| Compound | System | Method | Remark | Reaction energy (electronic) [eV] | Reaction free energy at 200 °C with each gas at 1 bar [eV] | Reaction free energy at 300 °C with each gas at 1 bar [eV] | Reaction free energy at 400 °C with each gas at 1 bar [eV] |
|---|---|---|---|---|---|---|---|
| reaction Ru(tmm)(CO)3(g) + 11/2 O2(g) → Ru(s) + 4 CO2(g) + 3 CO(g) + 3 H2O(g) | tmm: trimethylenemethane | optB88-vdW//rev-vdW-DF2 | this method missed its lab check, putting depositions too far uphill | -20.79 | -23.08 | -23.56 | -24.03 |